Simulation summary

We ran harmonic transition-state theory on r2SCAN+rVV10//rev-vdW-DF2 on the reaction SiH2I2* → SiH2I* + I* on Si-terminated MnP-type RhSi(011) (axes b < a < c) precovered with 8.8 Cl per nm² (1.58 nm² cell) (remark: the same calculation in rev-vdW-DF2 missed its lab check on clean surfaces' barriers; a lower path may have been missed; any barrier to entering the layer is left out) and found that its log10(sr) at 300 °C, with sr the reactive sticking coefficient without blocking by the layer is -7.5.

We ran PBE0-D3(BJ)//ωB97X-D3(BJ) on the gas-phase protolysis NbH2Cl3 + H2 → NbH3Cl2 + HCl (remark: the same calculation in ωB97M-V missed its lab check on activation energies; the saddle lies below the separated products) and found that its enthalpic barrier at 298 K from infinitely separated reactants along the singlet reaction path is 109.7 kJ mol⁻¹.

We ran r2SCAN molecular dynamics on a recoiling Al atom in Al2O3 (corundum structure, bonded to 6 O, 190-atom cell at 0 K, kicked along [0.22 -0.47 0.25 1], 41° from pointing at a bonded neighbour, on a line that passes 0.7 Å from the Al atom 2.6 Å ahead, one trajectory after a recoil of 39.1 eV) and found that its time of maximum potential energy is 45.2 fs, its recoil atom displacement at peak potential energy is 1.81 Å, its minimum Al–Al distance reached in the cell is 1.49 Å, its minimum Al–O distance reached in the cell is 1.37 Å and its minimum O–O distance reached in the cell is 2.08 Å.

We ran HSE06 on r2SCAN geometries on an O atom (bonded to 3 In and 1 Ga; 2.73 Å from the defect) at an O vacancy holding one H (charge -1; as H on metal; the missing O was bonded to 2 In, 1 Ga and 1 Zn; nearest metals Zn at 2.0 Å, In at 2.2 Å, In at 2.3 Å, Ga at 2.5 Å and Ga at 3.3 Å) in amorphous indium gallium zinc oxide with an atomic ratio of In:Ga:Zn = 4:1:1 (remark: such values missed their lab check; a learned potential made the glass; it may ionize in a larger cell; metals trap two of the electrons, and in HSE06 such forms are almost never as stable as charge +1) and found that its ¹⁷O QCC (C_Q) is 2.59 MHz.

We ran harmonic transition-state theory on RPBE//rev-vdW-DF2 on dissociation of adsorbed SiH2Cl2 into SiHCl2* and H* on the Ni/Si-terminated (111) surface of NiSi at a Cp precoverage of 1.9 nm⁻² (1.54 nm² cell) (remark: an adsorbed state may be short-lived; getting through the layer probably has a higher barrier; no saddle, as the path falls straight to the products; the reactant is unbound in this method, so this means little) and found that its base-10 logarithm of the forward reaction rate constant in s⁻¹ at 200 °C is 11.1, its base-10 logarithm of the forward reaction rate constant in s⁻¹ at 300 °C is 11.1 and its base-10 logarithm of the forward reaction rate constant in s⁻¹ at 400 °C is 11.1.

We ran r2SCAN on r2SCAN+rVV10 geometries on a Mg atom (in C5H5Mg; bonded to 5 C, and to 2 O of the surface) of the adsorbed product of the step O-H* + MgCp2 → O-Mg(C5H5)* + CpH on hydroxylated bixbyite In2O3(111), with 3.4 bridging OH per nm² (coverage 0.56 per nm²) (remark: the product may have lower forms) and found that its ground-state partial charge on Mg from Bader analysis is 1.66 e, its Bader atomic charge q(Mg) in the core-hole final state, hole charge counted is 2.19 e and its Bader electron gain ΔN of the adsorbate in response to core ionization (overestimates the transferred charge) is 0.22.

We ran PBEsol on rescaled r2SCAN geometries on N trapped at a vacancy of Al in V2AlC (space group P63/mmc) (N next to 2 Al and 2 V, including the vacancy's formation, N taken from NH3 with release of H2, removed Al referred to the pure element) (remark: not checked against measurements) and found that its E_sol (no ZPE) is 3.11 eV and its ZPE-corrected solution energy (ZPE from r2SCAN) is 2.69 eV.

We ran transition-state theory on r2SCAN+rVV10 on a single Cu adatom at an A step (with a square microfacet) of Mg(0001) (remark: this method missed its lab check on barriers; the adatom is metastable, as it's lower once it enters or rearranges the surface; only a scale, as the barrier is under 3 kT) and found that its on-terrace surface-diffusion hopping rate per path at 25 °C is 1.8e+11 s⁻¹, its on-terrace surface-diffusion hopping rate per path at 100 °C is 2.6e+11 s⁻¹, its on-terrace surface-diffusion hopping rate per path at 250 °C is 4e+11 s⁻¹ and its on-terrace surface-diffusion hopping rate per path at 400 °C is 5.1e+11 s⁻¹.

When TaBr5 adsorbed on the Si-terminated TaSi2(10-12) surface pre-covered by 17.7 Ta nm⁻² (1.53 nm² cell) is calculated with rev-vdW-DF2 (remark: this method missed its lab check on clean surfaces; the surface itself rearranges; an adsorbed state may be short-lived; it may split as it lands; the layer has a lower arrangement that the search missed), the adsorption energy ΔE_ads (exothermic negative) is -6.51 eV.

We ran r²SCAN on WC (space group P-6m2, no. 187) (WC-type structure, under a constant hydrostatic pressure of 8 GPa, in tension along [2-1-10], other stresses relaxed, stress and strain counted from the hydrostatic state) and found that its ε_trans along [0001] at ε_axial = +30% is -3.5 %.

We ran HSE06 on r2SCAN geometries on F-43m AlAs containing 6.8×10²⁰ cm⁻³ of S_As defects (3.12% of As sites) (periodic array of neutral dopants, at the undoped r2SCAN lattice, no spin-orbit coupling) (remark: this method missed its lab check) and found that its Fermi energy measured from the top of the valence band is 2.412 eV, its m*_opt (electrons) is 0.399 m_e and its unscreened plasma frequency is 1.54 eV.

We ran CCSD(T)//ωB97X-D3(BJ) on the gas-phase dissociative ionization e⁻ + SbCl2(NEtMe) → SbCl(NEtMe) + Cl⁺ + 2 e⁻ (remark: not checked against measurements) and found that its reaction threshold energy from thermochemistry at 0 K is 16.41 eV.

When diamond-structure Si (Fd-3m) in which O replaces 0.781% of the atoms (N_O = 3.9×10²⁰ cm⁻³) (periodic array of neutral dopants, at the undoped r2SCAN lattice, site symmetry mm2, no spin-orbit coupling) is calculated with r²SCAN (remark: not checked against measurements; other states lie between the host-like edges), the computed change in Eg with doping (host-like valence edge to host-like conduction edge) is 0.045 eV.

We ran harmonic transition-state theory on RPBE//rev-vdW-DF2 on the reaction CH3* → CH2* + H* on Al-terminated Al3Ti(110) precovered with 12.1 C per nm² (1.4 nm² cell) (remark: the surface itself rearranges; the layer rearranges into a lower form than its reference; the layer has a lower arrangement that the search missed; counts from the reactant's rearranged layer; the search may have missed a lower arrangement of the layer; may include a further rebuilding of the surface) and found that its base-10 logarithm of the forward reaction rate constant in s⁻¹ at 200 °C is 0.5, its base-10 logarithm of the forward reaction rate constant in s⁻¹ at 300 °C is 2.6 and its base-10 logarithm of the forward reaction rate constant in s⁻¹ at 400 °C is 4.1.

We ran RPBE//rev-vdW-DF2 on H2 adsorbed on Al/Ni-terminated NiAl(110) precovered with 7.5 I per nm² (0.94 nm² cell) (remark: a rough estimate, and no saddle) and found that its energy cost of forcing the molecule through the layer, with respect to the gas is 1.13 eV.

When gaseous HfCl(OEt) (name: chloro(ethoxo)hafnium) is calculated with binary-encounter-Bethe (BEB) theory on G0W0 levels//ωB97X-D3(BJ) (remark: not checked against measurements; the spin-orbit correction may lower a closed shell slightly too much), the σ_max (total electron-impact ionization) is 16.4 Å² and the electron energy at the ionization cross section maximum is 68 eV.